At the PBEsol ΔSCF on r2SCAN+rVV10 geometries level, a Zr atom (in C8H23N4Zr; bonded to H and 4 N, and to 2 W of the surface) of reacted Zr(NMe2)4 (split into C8H23N4Zr (on W) and H (on W)) on adsorbate-free W(110) (adsorbed at a surface density of 0.88 × 10¹⁴ per cm²) (remark: not checked against measurements; other products may be lower; less sure for a transition metal in a compound) shows a core-level Zr 3d5/2 binding-energy shift (relative to Zr bonded to 4 N in gaseous Zr(NMe2)4, after adding the adsorbate-free surface's work function) of -0.12 eV.

At the PBE0-D3(BJ)//ωB97X-D3(BJ) level, the dissociation of an isolated PFCl molecule into PCl and F⁻ upon capture of a free electron (remark: not checked against measurements) shows a minimum energy thermochemically required for the reaction at 0 K of 1.53 eV.

According to B2GP-PLYP-D3(BJ)//ωB97X-D3(BJ), the electron-attachment-induced fragmentation of vapor-phase C2F5Br into C2F5⁻ and neutral Br (parent molecule: bromopentafluoroethane) (remark: not checked against measurements) has a minimum energy thermochemically required for the reaction at 0 K of 1.01 eV.

According to HSE06-D3//r2SCAN+rVV10, MeNHNH2 adsorbed on α-cristobalite SiO2(101) with 4.9 single silanols per nm² (intact molecule, surface coverage 0.61 nm^-2) (remark: the same calculation in r2SCAN+rVV10 missed its lab check) has an Ead (negative values indicate attraction to the surface) of -1.00 eV.